Computed values

triclinic Rb7GdFe6O2(PO4)8 [P-1, no. 2] by r2SCAN+U => total magnetic moment per atom 0.1 μB per atom
tetragonal Ra2NiF6 [I4/mmm, no. 139] by r2SCAN+U => total magnetic moment per atom 0.0 μB per atom
monoclinic SrCrF5 [P2_1/c, no. 14] by r2SCAN+U => total magnetic moment per atom 0.0 μB per atom
trigonal Gd6Al2GeS14 [P3, no. 143] by r2SCAN => total magnetic moment per atom 0.0 μB per atom
rhombohedral BiMgFe2O6 [R3, no. 146] by r2SCAN+U => total magnetic moment per atom 0.1 μB per atom
monoclinic Co2PdBr6 [C2/c, no. 15] by r2SCAN+U+rVV10 => total magnetic moment per atom 0.0 μB per atom
rhombohedral K4BiPu3Se8 [R-3m, no. 166] by r2SCAN+rVV10 => total magnetic moment per atom 0.9 μB per atom
cubic Sc12Co6Rh [Im-3, no. 204] by r2SCAN => total magnetic moment per atom 0.0 μB per atom
tetragonal BaSrCuO4 [I4mm, no. 107] by r2SCAN => total magnetic moment per atom 0.0 μB per atom
monoclinic ScCo3As2 [C2/m, no. 12] by r2SCAN => total magnetic moment per atom 0.0 μB per atom
tetragonal Pt2MnGa by r2SCAN => total magnetic moment per atom 1.1 μB per atom
tetragonal AgMnAsS3 [P4_322, no. 95] by r2SCAN => total magnetic moment per atom 0.0 μB per atom
Co2MnV3(PO4)6 [P1] by r2SCAN+U => total magnetic moment per atom 0.4 μB per atom
trigonal Cs3Cd2MnBr9 [P-3m1, no. 164] by r2SCAN+U+rVV10 => total magnetic moment per atom 0.0 μB per atom
LiCuRuF6 [Pc] by r2SCAN => total magnetic moment per atom 0.2 μB per atom
tetragonal CaY3Zn2 [P4/mmm, no. 123] by r2SCAN => total magnetic moment per atom 0.2 μB per atom
tetragonal MnFe2P [I-4, no. 82] by r2SCAN => total magnetic moment per atom 1.9 μB per atom
orthorhombic Fe5Ir [Cmmm, no. 65] by r2SCAN => total magnetic moment per atom 2.4 μB per atom
tetragonal TiNbMnFe [P4mm, no. 99] by r2SCAN => total magnetic moment per atom 0.0 μB per atom
cubic Tl2ReBr6 [Fm-3m, no. 225] by r2SCAN+rVV10 => total magnetic moment per atom 0.0 μB per atom
monoclinic Na2CeThTe4 [P2/m, no. 10] by r2SCAN+rVV10 => total magnetic moment per atom 0.2 μB per atom
monoclinic Ni13Al4Sb2Si2O28 [C2/m, no. 12] by r2SCAN+U => total magnetic moment per atom 0.3 μB per atom
rhombohedral Ag3Sc3NpS8 [R-3m, no. 166] by r2SCAN => total magnetic moment per atom 0.2 μB per atom
Sc7Cl12 [R3] by r2SCAN => total magnetic moment per atom 0.0 μB per atom
monoclinic CsCrP2Se7 [C2, no. 5] by r2SCAN+rVV10 => total magnetic moment per atom 0.0 μB per atom
NpIr2 [Fd-3m] by r2SCAN => total magnetic moment per atom 1.2 μB per atom
rhombohedral LaTiO3 [R-3c, no. 167] by r2SCAN+U => total magnetic moment per atom 0.0 μB per atom [measured: LaTiO3 (phase not stated): saturation moment per atom 0.0014 μB (polycrystal, 4.2 K, weak ferromagnet, approximate value)]
orthorhombic MnFe4 [Fmmm, no. 69] by r2SCAN => total magnetic moment per atom 0.0 μB per atom
orthorhombic CrMnFe2 [Immm, no. 71] by r2SCAN => total magnetic moment per atom 1.5 μB per atom
orthorhombic MoCoIr2 [Amm2, no. 38] by r2SCAN => total magnetic moment per atom 0.0 μB per atom
monoclinic Ba2Cu2SbO6 [C2/m, no. 12] by r2SCAN+U => total magnetic moment per atom 0.1 μB per atom
tetragonal CaMn2P2 [I4/mmm, no. 139] by r2SCAN => total magnetic moment per atom 0.0 μB per atom